First-principles data

With DFT-HSE06, we obtain for Li2LaSbO4 (space group Imma) a computed VBM–CBM gap of 1.77 eV.

Calculations on a film with its surfaces parallel to the (001) planes of LiCaAs (thickness ≈ 8 Å, Ba substituted for the outermost Ca) with DFT (LDA) yield a computed VBM–CBM gap of 0.58 eV.

Calculations on the (11-20) surface of BeZn2Se2Te (space group P3m1) (9.9 Å film) with SCAN+rVV10 yield a computed VBM–CBM gap of 2.28 eV.

Calculations on tetragonal FeNiZn2 (space group P4/mmm) with DFT-HSE06 yield a computed VBM–CBM gap of 0.00 eV.

With DFT (LDA), we obtain for a film with its surfaces parallel to the (010) planes of MgTe (thickness ≈ 14 Å, S substituted for the outermost Te) a computed VBM–CBM gap of 1.64 eV.

Calculations on the (010) surface plane of monoclinic Ge5S2Se2Te (space group Cm) (thickness t = 5.9 Å) with HISS+SOC yield a computed VBM–CBM gap of 0.96 eV.

Calculations on a sheet of W3MoS4Te4 (space group Cm) (1 layer) with HISS yield a computed VBM–CBM gap of 1.84 eV.

With HISS+SOC, we obtain for a film with its surfaces parallel to the (110) planes of TiRuRhZn (thickness ≈ 9 Å, Co substituted for the outermost Rh) a computed VBM–CBM gap of 0.00 eV.

With DFT-HSE06, we obtain for the (010) surface plane of orthorhombic Mg3Ga2Al (space group Ibam) (thickness t = 7.1 Å) a computed VBM–CBM gap of 0.00 eV.

With DFT-r2SCAN, we obtain for the (100) surface plane of tetragonal Hf3In4 (space group P4/mbm) (thickness t = 15.2 Å) a computed VBM–CBM gap of 0.00 eV.

With HSE12s, we obtain for the (110) surface plane of tetragonal TiW2 (space group I4/mmm) (thickness t = 11.1 Å) a computed VBM–CBM gap of 0.00 eV.

With DFT-PBEsol, we obtain for Sc4BiTe3 (space group Pmm2) a computed VBM–CBM gap of 0.00 eV.

Calculations on the (010) surface plane of monoclinic Hg3ZnS4 (space group Cm) (thickness t = 8.1 Å) with DFT-HSE06 yield a computed VBM–CBM gap of 1.87 eV.

With DFT-HSE06, we obtain for the (100) surface plane of tetragonal TaNi7As2 (space group I4/mmm) (thickness t = 5.5 Å) a computed VBM–CBM gap of 0.00 eV.

Calculations on the (11-20) surface plane of rhombohedral Cd3Zn2Se2Te3 (space group R3m) (thickness t = 6.5 Å) with HISS yield a computed VBM–CBM gap of 2.63 eV.

With vdW-DF2, we obtain for the (110) surface of Zr3GeO (space group Cmcm) (10.1 Å film) a computed VBM–CBM gap of 0.00 eV.

Calculations on the (110) surface plane of cubic MgRh2Si (space group Fm-3m) (thickness t = 4.2 Å) with DFT-HSE06 yield a computed VBM–CBM gap of 0.00 eV.

Calculations on Pd3Zn2O8 (space group C2/m) with DFT-HSE06 yield a computed VBM–CBM gap of 2.49 eV.

Calculations on the (311) surface of L12 Pt3Ag (space group Pm-3m) (3.6 Å film) with DFT-HSE06 yield a computed VBM–CBM gap of 0.00 eV.

Calculations on orthorhombic W5MoAlNi (space group Pmm2) with HSE03+SOC yield a computed VBM–CBM gap of 0.00 eV.

Calculations on the (010) surface of Cs2LiSb (space group Cmcm) (17.5 Å film) with rev-vdW-DF2 yield a computed VBM–CBM gap of 0.23 eV.

Calculations on tetragonal Y5Pd4Ga (space group P4/mmm) with DFT-HSE06 yield a computed VBM–CBM gap of 0.00 eV.

Calculations on the (110) surface plane of tetragonal Au5Cu (space group P4/mmm) (thickness t = 6.1 Å) with HISS yield a computed VBM–CBM gap of 0.00 eV.

With r2SCAN+SOC, we obtain for the (11-20) surface plane of trigonal Y2RhZn6 (space group P-3m1) (thickness t = 11.1 Å) a computed VBM–CBM gap of 0.00 eV.